monoclinic ZrO2, Pd_i migration, path: the lowest for long-range travel within one plane, charge +2 / GGA-PBEsol (remark: not checked against measurements) / E_mig 3.48 eV / pressure derivative of the migration barrier, dE_m/dP 15.1 Å3 / slope of migration energy vs. tensile biaxial strain in the (001) plane 159 meV/% / strain derivative of the migration barrier for uniaxial stress along [100] (tensile strain positive) -51 meV/%
amorphous Ga-Zn-O with Ga:Zn = 1:5, Zn atom (bonded to 5 O; 3.64 Å from the defect) at interstitial H (charge -1; as a hydroxyl; nearest metals Zn at 2.5 Å, Zn at 2.5 Å, Zn at 3.3 Å, Zn at 3.4 Å and Zn at 3.6 Å) / r2SCAN meta-GGA (remark: such values missed their lab check; a learned potential made the glass; it may ionize in a larger cell; metals trap two of the electrons, and in HSE06 such forms are almost never as stable as charge +1) / nuclear quadrupole coupling constant C_Q of ⁶⁷Zn -29.8 MHz / asymmetry parameter η of the electric field gradient tensor 0.54
amorphous In-Ga-Zn oxide (In:Ga:Zn = 3:1:1), O atom (bonded to 2 In and 2 Ga; 3.81 Å from the defect) at interstitial H (charge +1; as a hydroxyl; nearest metals In at 2.6 Å, Ga at 2.7 Å, In at 2.7 Å, In at 2.8 Å and In at 2.8 Å) / LAK on r²SCAN geometries (remark: such values missed their lab check; a learned potential made the glass; the sign means little, as η is near 1) / nuclear quadrupole coupling constant C_Q of ¹⁷O 2.00 MHz
hydroxyl-terminated hexagonal La2O3(0001) with a surface OH density of 10.0 nm⁻², reaction O-Zr(NEtMe)3* + H2O → O-Zr(NEtMe)2(OH)* + HNEtMe (co-reactant's ligand exchange; following O-H* + Zr(NEtMe)4 → O-Zr(NEtMe)3* + HNEtMe; the grafted Zr is bonded to one O and one OH of the surface), 1.20 nm² cell / ωB97M-V//r²SCAN+rVV10 (remark: r2SCAN+rVV10 missed its lab check on barriers; a higher saddle may lie on the way; the barrier may be largely the molecule's release from another site; the saddle covers only a later part of the step) / transition-state energy relative to the adsorbed state -0.01 eV / apparent barrier referenced to separated reactants -0.77 eV / E_a,overall incl. desorption (largest energy increase from any state to a later one) 1.26 eV
(100) ZrSi2 surface (Cmcm), C49 structure, axes c < a < b, 16.6 Å slab, relaxed in the 1×1 cell, a cut that shares one atomic plane's atoms between the two sides, with 1 Zr and 1 Si per cell outermost on one side and 1 Zr and 3 Si per cell on the other / r2SCAN meta-GGA (remark: r2SCAN probably overstates the clean faces' magnetism) / work function (on the side cut with 1 Zr and 1 Si per cell outermost) 4.49 eV / work function (on the side cut with 1 Zr and 3 Si per cell outermost) 4.71 eV
cubic Y2O3, O–O complex (O_i–O_i), charge -1, spin 1/2, about C1 symmetry, nucleus: Y with 7 O at 2.26 to 2.36 Å, 2.26 Å from the atom with the most spin / r²SCAN on HSE06 geometries (remark: this charge is never the stable one) / Voronoi atomic spin population ρ -0.007 electrons
non-crystalline In–Ga–Zn oxide with [In]:[Ga]:[Zn] = 1:3:6, Zn atom (bonded to 4 O; 2.86 Å from the defect) at an O vacancy (charge 0; the missing O was bonded to 1 Ga and 2 Zn; nearest metals Zn at 1.3 Å, Ga at 1.6 Å, Ga at 2.8 Å, Zn at 2.9 Å and Zn at 3.4 Å) / HSE06 on r²SCAN geometries (remark: such values missed their lab check; a learned potential made the glass) / nuclear quadrupole coupling constant C_Q of ⁶⁷Zn -21.0 MHz
MoP (P-6m2), C interstitial defect, another low site, C next to 1 P and 3 Mo, host P displaced off the lattice sites, 0.95 Å from the nearest ideal P site / r2SCAN meta-GGA / QTAIM atomic charge q(C) -1.60 e / carbon atomic volume V from Bader partitioning 10.1 Å3
Os2Al3 (I4/mmm), unsupported (001) film with a thickness of 0.71 nm, made, 5 atomic layers, both faces Al-terminated and cut 1.26 Å above the next Os layer, 300 K, current along [110] / r2SCAN meta-GGA (remark: not checked against measurements) / Sharvin conductance per unit width 4.30 G₀/nm / ballistic Landauer conductance per cross-sectional area G/A 0.471 ×10¹⁵ S/m² / specific ballistic conductance (G/A) divided by its bulk value 0.844 / conductivity relative to bulk at the same constant relaxation time 0.978
the reaction Ru(C2H5)Cp(CO)2* → Ru(C2H5)(CO)2* + (Cp)* on Ru(0001) precovered with 5.0 C2H5 per nm², 1.59 nm² cell / RPBE//rev-vdW-DF2 (remark: the layer rearranges into a higher form than its reference, and a lower one may exist; the search may have missed a lower arrangement of the layer; only an estimate, as no saddle converged) / energy of the activated complex relative to the reactant in the gas phase 3.69 eV
HfZrO4 (Pc), Y–La complex (Y_Zr–La_Hf), polar orthorhombic phase, Hf and Zr in alternate (001) planes, charge -1, spin 1/2, about C1 symmetry, nucleus: Zr with 7 O at 2.04 to 2.22 Å, 3.19 Å from the atom with the most spin / PBEsol on HSE06 geometries (remark: this charge is never the stable one; the defect's images may have set the spin's place) / ⁹¹Zr quadrupole coupling constant C_Q 18.7 MHz / Voronoi atomic spin population ρ -0.005 electrons
cubic BN, vacancy–C complex (V_N–C_N), charge +2, Cs symmetry, atom: the defect's C, with 4 B as neighbours / r2SCAN meta-GGA / single-atom spring constant k_max along the stiffest direction with all other atoms clamped 53.9 eV/Å² / on-site IFC (intermediate axis, other atoms fixed) 46.1 eV/Å² / smallest eigenvalue of the on-site force-constant matrix with all other atoms held fixed 27.2 eV/Å²
the gas-phase protolysis Sn(CH3O)Cl3 + CH3OH → Sn(CH3O)2Cl2 + HCl / PBE0-D3(BJ)//ωB97X-D3(BJ) (remark: the same calculation in ωB97M-V missed its lab check on activation energies; the saddle lies below the separated products) / 298 K activation enthalpy for the singlet channel measured from the separated-reactant asymptote 36.2 kJ/mol
gaseous TaCl(OH), name: chloro(hydroxo)tantalum / binary-encounter-Bethe (BEB) theory on G0W0 levels//ωB97X-D3(BJ) (remark: not checked against measurements; a ground state's spin is unsure) / electron-impact TICS at 50 eV 11.3 Å² / electron-impact TICS at 70 eV 11.6 Å² / electron-impact TICS at 100 eV 11.1 Å² / electron-impact TICS at 200 eV 8.65 Å² / electron-impact TICS at 500 eV 5.04 Å² / electron-impact TICS at 1000 eV 3.05 Å²
alpha-quartz GeO2 (P3_121), P–Hf complex (P_Ge–Hf_Ge), charge 0, spin 1/2, about C1 symmetry, nucleus: O with 2 Ge at 1.73 to 1.79 Å, 1.79 Å from the atom with the most spin, the lower in isotropic coupling's size of 2 such / HSE06 hybrid DFT (remark: this charge is never the stable one) / smallest-magnitude principal value of the ¹⁷O hyperfine tensor -27.2 MHz / principal component of A(¹⁷O) with the second-largest magnitude -28.4 MHz / ¹⁷O A-tensor eigenvalue of largest magnitude -88.5 MHz / core-polarisation term of the isotropic ¹⁷O HFCC 16.4 MHz
amorphous In-Ga-O with In:Ga = 3:1, In atom (with a share of the trapped electrons; neighbours O at 2.03, 2.17 and 2.18 Å; nearest metal In at 3.10 Å; 1.5 Å from the defect) at an O vacancy (charge 0; the missing O was bonded to 4 In; nearest metals In at 1.5 Å, In at 2.2 Å, In at 2.2 Å, In at 2.5 Å and In at 3.7 Å) / r2SCAN meta-GGA (remark: a learned potential made the glass) / change in s-orbital occupation in the atomic sphere relative to the same atom in the defect-free structure 0.13
gaseous RuH(PF3)3, name: hydridotris(trifluorophosphine)ruthenium / G0W0@ωB97X-D3(BJ)//ωB97X-D3(BJ) (remark: not checked against measurements) / electron binding energy of occupied level 13, numbered downward from the highest with degenerate levels taken together 16.4 eV / electron binding energy of occupied level 14, numbered downward from the highest with degenerate levels taken together 16.6 eV / electron binding energy of occupied level 15, numbered downward from the highest with degenerate levels taken together 17.5 eV / electron binding energy of occupied level 16, numbered downward from the highest with degenerate levels taken together 18.6 eV / electron binding energy of occupied level 17, numbered downward from the highest with degenerate levels taken together 19.1 eV / electron binding energy of occupied level 18, numbered downward from the highest with degenerate levels taken together 19.5 eV
NbSi2 (P6_222), vacancy-mediated migration of Os, on Nb's site, paired with a vacancy of Nb, rich limits set by the pure elements or spontaneous vacancies, ignoring other compounds / PBEsol on r²SCAN geometries (remark: the same calculation in r2SCAN missed its lab check; an upper bound; diffusion in real samples may be far faster) / activation energy for diffusion including vacancy formation in the niobium-rich limit 8.67 eV / activation energy for diffusion including vacancy formation in the silicon-rich limit 6.69 eV
Pt2Al3 (P-3m1), free-standing 3.11 nm thick (0001) film, 30 atomic layers, both faces Al-terminated and cut 0.97 Å above the next Pt layer, 300 K, current along [11-20] / PBEsol on rescaled r²SCAN geometries (remark: not checked against measurements) / Sharvin conductance per unit width 19.5 G₀/nm / ballistic Landauer conductance per cross-sectional area G/A 0.486 ×10¹⁵ S/m² / specific ballistic conductance (G/A) divided by its bulk value 1.00 / conductivity relative to bulk at the same constant relaxation time 0.923
SiO2(101) (α-cristobalite, single SiOH: 4.9 nm⁻²), adsorbed product of the step O-Fe(C5H5)* + H2O → O-Fe(OH)* + CpH (earlier: FeCp2 binds at O-H and loses Cp as CpH), coverage 0.61 per nm² / r²SCAN on r²SCAN+rVV10 geometries (remark: the product may have lower forms) / vacuum level (VL) shift due to the adsorbate, referenced to the adsorbate-free surface -0.14 eV
MgO, C dopant on an O site, net spin 2 μB at charge +2 and 3 μB at charge +1 / HSE06 hybrid DFT (remark: one charge is never the lowest (negative U); from an extrapolated curve; such values missed their lab check) / lattice relaxation energy in charge state +2, starting from the relaxed structure of charge state +1 2.54 eV / lattice relaxation energy in charge state +1, starting from the relaxed structure of charge state +2 5.96 eV
As_Ga point defect in suspended monolayer GaS / r²SCAN+rVV10 (remark: not checked against measurements) / E_f^0 referenced to solid arsenic and solid gallium 2.81 eV
Ir(acac)(CO)2 adsorbed on B-precovered Ir(111) (23.0 B/nm²), 1.61 nm² cell, acac: acetylacetonate / r²SCAN+rVV10//rev-vdW-DF2 (remark: the same calculation in rev-vdW-DF2 missed its lab check on clean surfaces; the layer has a lower arrangement that the search missed; the search may have missed a lower arrangement of the layer) / surface binding energy of the adsorbate, E_b (negative if bound) -2.83 eV
cluster-model (Si10, H-capped, (111)-like) corner SiF-Si bond under oxidation by H2O2 with NH3 in aqueous solution, 3 further explicit waters, etchant at 1 mol/L, its parts already together, multistep oxidation / r²SCAN-D4/SMD//B3LYP-D4 (remark: this method missed its lab check) / relative Gibbs energy of the pre-reactive complex (25 °C, separated reactants as zero) 28.6 kJ/mol / G_rel of the Si–O bond-forming, H-transfer transition state TS1 (25 °C, zero at separated reactants) 34.3 kJ/mol / G(adduct intermediate) − G(separated reactants) at 25 °C 18.4 kJ/mol / ΔG(TS2) vs. separated reactants (Si–O formation, Si–Si and O–O scission, H transfer, 25 °C) 1.1 kJ/mol / G(product complex) − G(separated reactants) at 25 °C -474.6 kJ/mol